Computed values

Compound & Symmetry & Method & Br 4p electron count per atom (filled states) & Br 4p-band center vs. VBM (occupied states) [eV] \\
\hline
CdCu$_2$Cs$_2$Br$_6$ & #12 & r²SCAN+rVV10 & 5.6 & -2.94 \\